Computed values

Compound	System	Method	Remark	Result
hydrogen-passivated Si(100)-2×1 surface with a single H on every dimer atom	Al atom (in C6H19AlN3; bonded to 3 N, and to Si of the surface) of reacted Al(NMe2)3 (turned into C6H19AlN3 (with H from the slab, on Si)), adsorbate coverage of 0.85 per nm²	r2SCAN+rVV10	other products may be lower	shortest Al–N bond 1.80 Å; length of the longest aluminum–nitrogen bond 2.02 Å; Al(adsorbate)-Si(surface) bond distance 2.49 Å; perpendicular height above the outermost heavy atom of the adsorbate-free substrate 2.6 Å
bare AlN(10-10)	surface Al atom (bonded to 3 N, and to F of the adsorbate; 0.1 Å above the adsorbate-free surface's top heavy atom; one of 2 alike) beside reacted NF3 (split into N (on N) and 3 × F (on Al)), coverage 1.08 per nm²	r2SCAN+rVV10	other products may be lower	shortest Al–N bond 1.86 Å; length of the longest aluminum–nitrogen bond 1.95 Å; length of the Al-F bond to the adsorbed species 1.67 Å